DFT results

Q: What does r2SCAN+rVV10 give for the (20-21) surface of Au2Bi3 in P6_3/mmc?
A: The γ_surf is 0.7 J m-2.

Q: What does r2SCAN give for BiSb3 in R3m?
A: The ΔHf is 0.0 eV per atom.